Simulation summary

With harmonic transition-state theory on r2SCAN+rVV10//rev-vdW-DF2, we obtain for RuOF4(ads) → RuF4(ads) + O(ads) on Ru(0001) at a CH3 precoverage of 5.9 nm⁻² (supercell area of 1.02 nm²) (remark: the same calculation in rev-vdW-DF2 missed its lab check on clean surfaces' barriers; any barrier to entering the layer is left out; may be too fast, as any rise to the separated fragments isn't counted) a decadic logarithm of the reactive sticking coefficient at 300 °C in the absence of blocking by the layer of 0.0.